DFT results

## NbVMo3 (C2/c), point defect W_Mo (next to 7 Mo, 6 Nb and 1 V), 1 of 18 replaced
PBEsol results
substitution energy: 0.00 eV

## stannite Cu2HgSnSe4 (I-42m), Mo substituting for Cu, 1 in 8
HSE06 results
remark: doubtful: it includes the strain energy of another functional's geometry
substitution energy: 2.81 eV

## PtBr2I2 (C2/m), S substituting for Br, 1 in 10
HSE06+D3(BJ) results
substitution energy: 1.77 eV

## CaLaPt4Sn2 (P-6m2), point defect Sb_Sn, 1 of 8 replaced
BEEF-vdW results
remark: doubtful: it includes the strain energy of another functional's geometry
substitution energy: 0.09 eV

## ZrIn2Al (I4/mmm), point defect Si_Al, 1 of 9 replaced
r2SCAN+SOC results
remark: doubtful: it includes the strain energy of another functional's geometry
substitution energy: 0.10 eV

## 4H-Ag (P63/mmc), Ca substituting for Ag (site 2 of 2), 1 in 36
HSE06 results
remark: doubtful
substitution energy: -0.62 eV

## IrSn2 (Fm-3m), point defect Zn_Sn, 1 of 16 replaced
PBEsol results
remark: doubtful
substitution energy: 0.53 eV

## YAlGeO5 (Pbam), point defect Bi_Ge, 1 of 4 replaced
r2SCAN+D3(BJ)-ATM results
substitution energy: 4.58 eV

## RhCo3N (Pm-3m), C substituting for N, 1 in 8
r²SCAN results
substitution energy: 0.72 eV

## LaNi6Ge4 (P-6m2), point defect As_Ge (9-fold site), 1 of 12 replaced
PET-OMat-S (machine-learned potential) results
substitution energy: 0.01 eV

## monoclinic ZnWO4, point defect Se_O (2-fold site), 1 of 16 replaced
r2SCAN+D3(BJ)-ATM results
remark: doubtful: it includes the strain energy of another functional's geometry
substitution energy: 4.49 eV

## LaPt2SnP (Cmme), point defect As_P, 1 of 6 replaced
r2SCAN+D3(BJ)-ATM results
remark: doubtful: it includes the strain energy of another functional's geometry
substitution energy: 0.27 eV

## Mg3ZnAl3 (P63/m), point defect Sn_Al, 1 of 12 replaced
r2SCAN+SOC results
remark: doubtful: it includes the strain energy of another functional's geometry
substitution energy: 0.40 eV

## Zr2TiS2Se4 (P3m1), point defect Nb_Zr (next to 6 Se), 1 of 8 replaced
mBEEF results
remark: doubtful: it includes the strain energy of another functional's geometry
substitution energy: 2.20 eV

## CaTeO4 (P2/c), point defect Sb_Ca, 1 of 8 replaced
r²SCAN results
remark: doubtful: two programs disagree under PBEsol
substitution energy: 6.45 eV

## Ir2NiCu2Al5 (Amm2), point defect Si_Al (next to 6 Al, 6 Cu and 2 Ni), 1 of 20 replaced
r²SCAN results
substitution energy: 1.13 eV